First-principles data

We ran rev-vdW-DF2//r2SCAN+rVV10 on SiHCl3 adsorbed on Cl-passivated Si(100)-2×1 with each dimer atom bonded to one Cl (1.18 nm² surface unit cell) (remark: not checked against measurements) and found that its E$_{ads}$ of the molecule (negative = bound) is -0.25 eV.